DFT results

WMoSe$_2$Te$_2$ in P$\bar{6}$m2, no. 187, -2.25% isotropic strain within the (0001) plane by PBE+D3(BJ) -> total energy per atom referenced to zero strain 14.35 meV/atom, direction-averaged in-plane stress σ$_{ip}$ (positive for tension) -4.781 GPa
Si$_5$Ge$_3$ in P$\bar{4}$3m, no. 215, -1.5% uniaxial strain parallel to [110] by r²SCAN -> total energy per atom referenced to zero strain 2.447 meV/atom, uniaxial stress σ (positive in tension) -2.494 GPa
In in I$\bar{4}$3d, no. 220, -3% equibiaxial strain in (001), other strain components zero by LDA -> total energy per atom referenced to zero strain 16.56 meV/atom, direction-averaged in-plane stress σ$_{ip}$ (positive for tension) -3.668 GPa
GeSi3 in R3m, -2.4% biaxial strain in the (0001) plane by MACE-MPA-0 (machine-learned potential) -> total energy per atom referenced to zero strain 14.65 meV/atom, direction-averaged in-plane stress σ$_{ip}$ (positive for tension) -4.798 GPa
cubic double perovskite Sr$_2$CrReO$_6$, -1% isotropic strain within the (001) plane by MACE-MPA-0 (machine-learned potential) -> total energy per atom referenced to zero strain 2.143 meV/atom, direction-averaged in-plane stress σ$_{ip}$ (positive for tension) -2.829 GPa
Sr2CuO2I2, sheet, +0.5% biaxial strain in its plane by PET-OMAD-S (machine-learned potential) -> total energy per atom referenced to zero strain 0.470 meV/atom, avg. in-plane σ$_{2D}$ (tension > 0) 0.658 N/m
In$_2$GaN$_2$As in P3m1, no. 156, -2% uniaxial strain parallel to [0001] by PET-OMAD-S (machine-learned potential) -> total energy per atom referenced to zero strain 2.857 meV/atom, uniaxial stress σ (positive in tension) -2.581 GPa
Li2TaNbO6 in R3, +3.6% uniaxial strain along [0001], other dimensions held by MACE-MPA-0 (machine-learned potential) -> total energy per atom referenced to zero strain 9.423 meV/atom, uniaxial stress σ (positive in tension) 7.645 GPa
ferroelectric LiTaO$_3$, +2.4% isotropic strain within the (0001) plane by PBE -> total energy per atom referenced to zero strain 7.704 meV/atom, direction-averaged in-plane stress σ$_{ip}$ (positive for tension) 4.869 GPa
Al$_4$P$_3$As in Amm2, no. 38, -3.6% equibiaxial strain in (001), other strain components zero by PW91 -> total energy per atom referenced to zero strain 33.67 meV/atom, direction-averaged in-plane stress σ$_{ip}$ (positive for tension) -7.513 GPa
SnPtSe$_4$, nanosheet, uniaxial strain of +2.4% in the sheet plane, transverse to the shortest primitive vector, no Poisson relaxation by LDA -> total energy per atom referenced to zero strain 4.702 meV/atom, in-plane uniaxial stress (+ tensile, − compressive) 1.680 N/m
rhombohedral RbLaS2 in R-3m, No. 166, (0001) biaxial strain, ε = -2% by PBE -> total energy per atom referenced to zero strain 6.854 meV/atom, direction-averaged in-plane stress σ$_{ip}$ (positive for tension) -1.746 GPa
cubic BaZrO3 in Pm-3m, +4.5% biaxial strain in the (001) plane by AM05 -> total energy per atom referenced to zero strain 56.01 meV/atom, direction-averaged in-plane stress σ$_{ip}$ (positive for tension) 12.40 GPa
NaHF$_2$ in R$\bar{3}$m, no. 166, -3.6% uniaxial deformation along [0001], cell otherwise fixed by MACE-MPA-0 (machine-learned potential) -> total energy per atom referenced to zero strain 4.840 meV/atom, uniaxial stress σ (positive in tension) -3.338 GPa
WS2, sheet, +1.5% biaxial strain in its plane by Stillinger-Weber (force field) -> total energy per atom referenced to zero strain 5.977 meV/atom, avg. in-plane σ$_{2D}$ (tension > 0) 2.186 N/m
zinc-blende HgSe, -2.4% isotropic strain within the (111) plane by PBEsol+D3(BJ)-ATM -> total energy per atom referenced to zero strain 8.368 meV/atom, direction-averaged in-plane stress σ$_{ip}$ (positive for tension) -1.961 GPa
Zn$_5$S$_4$Te in I$\bar{4}$m2, no. 119, -3% isotropic strain within the (001) plane by SevenNet-l3i5 (machine-learned potential) -> total energy per atom referenced to zero strain 8.970 meV/atom, direction-averaged in-plane stress σ$_{ip}$ (positive for tension) -2.245 GPa
rhombohedral Sb, +2% uniaxial strain parallel to [11$\bar{2}$0] by PBEsol -> total energy per atom referenced to zero strain 2.232 meV/atom, uniaxial stress σ (positive in tension) 1.262 GPa
Pb$_2$ZrTiO$_6$ in P4mm, no. 99, +2.4% equibiaxial strain in (001), other strain components zero by PBEsol -> total energy per atom referenced to zero strain 14.71 meV/atom, direction-averaged in-plane stress σ$_{ip}$ (positive for tension) 6.862 GPa
Ti$_2$NbVO$_8$ in Cmm2, no. 35, +3.6% uniaxial deformation along [010], cell otherwise fixed by MACE-MPA-0 (machine-learned potential) -> total energy per atom referenced to zero strain 10.77 meV/atom, uniaxial stress σ (positive in tension) 8.071 GPa
HfTaNb$_2$N$_4$ in Pmm2, no. 25, -1.5% isotropic strain within the (001) plane by LDA (remark: doubtful) -> total energy per atom referenced to zero strain 10.49 meV/atom
InGaAlSb3 in P3m1, +3.6% uniaxial strain along [11-20] by PBEsol -> total energy per atom referenced to zero strain 7.258 meV/atom, uniaxial stress σ (positive in tension) 2.182 GPa
Pb3SnSTe3 in P4/mmm, +1% biaxial strain in the (001) plane by LDA -> total energy per atom referenced to zero strain 2.733 meV/atom, direction-averaged in-plane stress σ$_{ip}$ (positive for tension) 1.419 GPa
α-quartz SiO$_2$ in P3$_2$21, no. 154, +2% equibiaxial strain in (0001), other strain components zero by BKS (force field) -> total energy per atom referenced to zero strain 3.009 meV/atom, direction-averaged in-plane stress σ$_{ip}$ (positive for tension) 1.812 GPa